PBEsol (partly with r2SCAN force constants) + T-matrix and Boltzmann transport run on corundum-type Ga2O3, Mg atom occupying a Ga lattice site, +1 charge state, 1 × 10²⁰ defects per cm³, excluding scattering by free carriers, isotropic average (remark: the same calculation in r2SCAN missed its lab check on dopants that give free carriers) finished: lattice thermal conductivity κL at 300 K in the mass-only approximation for defect scattering = 14.9 W/(m K)
DD-RSH-CAM run on ordered AlSb0.5As0.5 (P-4m2), Ge atom occupying an Al lattice site, alloy with an ordered atomic arrangement (remark: spin-orbit coupling matters here, and is left out; this method missed its lab check) finished: (+/0) charge transition level above the VBM = 1.34 eV, (+/0) charge transition level below the CBM = 0.08 eV